Q: What does HSE06 on r2SCAN geometries give for an O atom (bonded to 2 In and 2 Zn at 1.93 to 2.34 Å) in amorphous InGaZnO4 (cooled at 3 K/ps) (defect-free, quenched sample 1) (remark: such values missed their lab check; a learned potential made the glass)?
A: The ¹⁷O quadrupolar coupling constant C_Q is 2.39 MHz.